## α-aluminum oxide, substitutional bismuth impurity at the aluminum site, charge -2, atom: Al with 6 O at 1.89 to 2.18 Å, 2.8 Å from the defect
r2SCAN ΔSCF results
remark: such values missed their lab check, which had only other elements; less sure, as charge may have moved towards the hole
ΔBE(Al 2p) vs. defect-free bulk: -1.07 eV
final-state contribution to the Al 2p core-level shift relative to the perfect crystal: -0.61 eV

## CuAu-ordered Ga0.5Al0.5As, aluminum-site ruthenium (RuAl), ordered compound, μ_i set to the pure elements
HSE06 results
remark: a hybrid suits this metal reservoir poorly; not checked against measurements
ΔH_f (E_F = E_VBM + E_g/2): 2.54 eV
lowest-formation-energy charge state at midgap: 0.00 e
charge-state +1 formation energy (E_F at the VB maximum): 1.72 eV
charge-state 0 formation energy (E_F at the VB maximum): 2.54 eV
charge-state -1 formation energy (E_F at the VB maximum): 3.82 eV
charge-state -2 formation energy (E_F at the VB maximum): 5.51 eV

## gas-phase conversion of Ga(CH3)3 to Ga(HCOO)(CH3)2 via protonolysis by HCOOH with release of CH4
ωB97M-V//ωB97X-D3(BJ) results
heat of reaction ΔH at 298 K: -156.3 kJ/mol
Gibbs free energy of reaction at 100 °C and 1 bar: -141.2 kJ/mol
Gibbs free energy of reaction at 200 °C and 1 bar: -137.5 kJ/mol
Gibbs free energy of reaction at 300 °C and 1 bar: -133.8 kJ/mol
Gibbs free energy of reaction at 400 °C and 1 bar: -130.0 kJ/mol

## 3-layer WS2 slab with the stacking sequence AbA BcB CbC, atomic planes listed from the bottom, A/B/C for anions and a/b/c for cations
HSE06-D3(BJ) on r2SCAN+rVV10 geometries results
remark: not checked against measurements
electrostatic potential offset between vacuum plateaus (top minus bottom): -48.8 mV
vertical electric polarisation P_2D (upwards taken as positive): -0.432 pC/m

## the reaction CH3Br* → CH3* + Br* on Si-terminated C49-TiSi2(021) (axes a < c < b)
harmonic transition-state theory on optB88-vdW//rev-vdW-DF2 results
remark: the same calculation in rev-vdW-DF2 missed its lab check on barriers
log10(k_f/s⁻¹) at 200 °C: 7.7
log10(k_f/s⁻¹) at 300 °C: 8.7
log10(k_f/s⁻¹) at 400 °C: 9.4
log10(k_rev/s⁻¹) at 300 °C, per site at unit coverages: -9.6
log10 of the fraction of gas-phase collisions with the surface that lead to reaction at 300 °C: -3.3

## elemental silicon, substitutional copper dopant (CuSi), in the q = -1 charge state
HSE06 results
remark: rough, as its electronic state depends on the k-points; the force constants are rough
minimum principal value of the onsite force-constant tensor Φ_ii of the copper atom: 5.7 eV/Å²
on-site force constant of Cu along the intermediate principal axis: 9.8 eV/Å²
maximum principal value of the onsite force-constant tensor Φ_ii of the copper atom: 9.9 eV/Å²

## m-hafnium dioxide, oxygen interstitial paired with an oxygen interstitial (O_i–O_i), charge +1, spin 1/2, about C1 symmetry, nucleus: O with 1 O at 1.37 Å and 3 Hf at 2.21 to 2.82 Å, part of the defect and with the most spin
DD-PBE0 on HSE06 geometries results
remark: the sign means little, as η is near 1
¹⁷O C_Q: 14.1 MHz

## Si-Si bond scission by HF(aq) in Si(SiH3)(SnH3)(OH)-SiH3 (a molecular model of SiGeSn), 3 additional explicit H₂O, etchant at 1 mol L⁻¹, associative reaction path
ωB97M-V/SMD//B3LYP-D4 results
remark: this method missed its lab check; a structure keeps a stray imaginary mode
Gibbs free energy of TS2 (Si–Si cleavage with 2 H transfers) relative to the separated reactants at 25 °C: 94.1 kJ/mol

## polar Pca2₁ ZrO2 containing Ba on 9.38% of cation sites together with compensating O-site vacancies on 4.69% of O sites, fully relaxed, one Zr29Ba3O61 SQS, uniform shift-across (SA) switching path through Pbcm, O passing through the cation planes
r2SCAN+rVV10 results
remark: not checked against measurements; the polar phase is strongly distorted; includes an atom's hop to another site
activation barrier for ferroelectric switching: 90.7 meV per formula unit
energy of the switched state relative to the initial state, with the dopant sites unchanged: -19.0 meV per formula unit
c-axis spontaneous polarization, half the polarization change on switching: 66.9 μC cm⁻²

## interstitial O at the asymmetric 33.6° grain boundary (-2 -13 5)/(-3 -3 2) (Σ33) in bcc Mo, site ranked 1 of 90 from the most stable by a learned potential, 0.72 solute atoms per nm²
PBEsol results
remark: not checked against measurements
solute energy relative to that at its most favourable site in bulk Mo (negative values indicate a segregation tendency): -2.51 eV

## polar orthorhombic (Pca21) Hf0.5Zr0.5O2 with Al on 12.5% of the cation sites and F on 6.25% of the anion sites, no applied stress, random alloy modelled by one Hf14Zr14Al4O60F4 SQS, single-domain, axis convention: 1 the longest axis, 3 parallel to P on the fluorite-referenced branch
HSE06 results
remark: not checked against measurements; a more distorted form of the stress-free polar phase is lower
thin-film piezoelectric coefficient d33,f along c, substrate-clamped: -6.27 pm/V

## aqueous [Sn(HO2)3(OH)3]²⁻ ion, octahedral, singlet, ligand bound by 3 O, protonated at O ×3; ligand, in any protonation state: peroxide
B3LYP-D4/C-PCM with no outer waters results
minimum Sn–O_ligand bond length: 2.120 Å
longest bond length from Sn to the ligand's O: 2.163 Å
shortest Sn–O(hydroxide) distance: 2.044 Å
d_max(Sn–OH): 2.077 Å

## Cl substituting for Ni at the coincidence interface of Pnma NiSi(010) with Ta-terminated WC-type TaN(0001), solute on the most open Ni site, one per 1.42 nm², 5:19 cell match, 7.4° rotation, TaN strain 3.5% and -3%
r2SCAN results
remark: not checked against measurements; an idealized interface, with no sites tried inside the TaN
E_seg vs. substitutional solute in bulk NiSi (E_seg < 0: segregation favored): -3.18 eV

## t-ZrO2 (101) slab in vacuum (P42/nmc, 5 cation layers), (a, b, c) = (3.6, 3.6, 5.2) Å for indexing, 2:1 F-for-O exchange on both faces, 4 O replaced per face per 45 Å² cell
r2SCAN+rVV10 results
remark: not checked against measurements
polymorph energy of the bulk from which the slab was cut, measured from the monoclinic (P21/c) bulk: 60.9 meV per cation

## protolytic ligand substitution of AlF3(g) with (CH3)2NNH2(g) that produces Al(CH3N(CH3)NH)F2(g) and releases HF(g)
collision-limit rate theory on r2SCAN-D4//ωB97X-D3(BJ) results
remark: the same calculation in ωB97M-V missed its lab check on rates; no saddle was found, and the real rate may be far lower; the pair may be trapped as a complex
log10 rate constant (upper bound, cm3 molecule-1 s-1, 100 °C, high-P limit): -17.9
log10 rate constant (upper bound, cm3 molecule-1 s-1, 200 °C, high-P limit): -16.3
log10 rate constant (upper bound, cm3 molecule-1 s-1, 300 °C, high-P limit): -15.1
log10 rate constant (upper bound, cm3 molecule-1 s-1, 400 °C, high-P limit): -14.3

## Ge in place of one Si atom 4.5 Å below the Si-terminated hexagonal MoSi2(10-11) surface
r2SCAN+rVV10 on rescaled rev-vdW-DF2 geometries results
remark: the same calculation in rev-vdW-DF2 missed its lab check on pure metals
Ge_Si defect formation energy with chemical potentials from solid Ge and solid Si: 0.65 eV